1. C2H13NO12Se2U (P-1): r²SCAN+rVV10 average Bader volume per N atom 12.8 Å³, average Bader volume per H atom 3.7 Å³, average Bader volume per U atom 14.5 Å³, average Bader volume per C atom 9.2 Å³, average Bader volume per O atom 16.6 Å³, average Bader volume per Se atom 8.1 Å³
2. C9H6CoN6O2 (C2/m): r²SCAN+rVV10 average Bader charge of Co 1.40 e, average Bader charge of C 0.46 e, average Bader charge of O -1.26 e, average Bader charge of N -0.62 e, average Bader charge of H 0.12 e
3. ordered Ga0.3Al0.7 (C2/m): r2SCAN incompressibility 82 GPa
4. LiVRhGa (F-43m): r²SCAN shifted to the HSE06 gap static refractive index n(0) 5.43, clamped-ion dielectric permittivity ε(∞) 29.5, n(589 nm) 4.54, direct-transition absorption onset at α = 1 × 10⁴ cm⁻¹ 1.05 eV, computed optical absorption onset relative to E_g 0.03 eV, direct-transition absorption onset at α = 10 × 10⁴ cm⁻¹ 1.27 eV